Computed values

LuYO3 [P6_3/mmc, hexagonal] | r2SCAN meta-GGA | strain at the best match to GaN(0001) that keeps its symmetry 0.8 % | smallest cell that fits GaN(0001) within 2% 35 Å² | strain at the best simple match to GaN(0001) that keeps its symmetry 12.7 % | strain at the best simple match to GaN(0001) 12.7 %
LuScO3 [P63cm] | r2SCAN meta-GGA | strain at the best match to GaN(0001) that keeps its symmetry 4.7 % | smallest cell that fits GaN(0001) within 2% 219 Å² | strain at the best simple match to GaN(0001) that keeps its symmetry 4.7 % | strain at the best simple match to GaN(0001) 4.7 %
NaLi2LuF6 [R3, rhombohedral] | r2SCAN meta-GGA | strain at the best match to GaN(0001) that keeps its symmetry 2.7 % | smallest cell that fits GaN(0001) within 2% 176 Å² | strain at the best simple match to GaN(0001) that keeps its symmetry 2.7 % | strain at the best simple match to GaN(0001) 2.7 %
Ta6Ni7 [R-3m] | r2SCAN meta-GGA | strain at the best match to GaN(0001) that keeps its symmetry 14.2 % | smallest cell that fits GaN(0001) within 2% 61 Å² | strain at the best simple match to GaN(0001) that keeps its symmetry 14.2 % | strain at the best simple match to GaN(0001) 14.2 %